Calculated properties

According to HSE06 hybrid DFT, a silicon vacancy (V_Si) near the interface of SiO$_2$ with (001)-oriented Si$_{0.5}$Ge$_{0.5}$ coherently strained to silicon (Si$_{0.5}$Ge$_{0.5}$ side of interface 1, d = 7.9 Å, NN = 2 Ge + 2 Si) (remark: one site in one model; shallow levels aren't counted) has a stable charge with the Fermi level at the VBM of Si0.5Ge0.5 of 0.00 e and a stable charge with the Fermi level at the CBM of Si0.5Ge0.5 of -2 e.